DFT results

According to r²SCAN+rVV10, molybdenum(IV) selenide [P63/mmc, no. 194] (2H polytype) has a Bader charge of Se on the site beside 3 Mo of -0.52 e and a Bader charge of Mo on the site beside 6 Se of 1.04 e.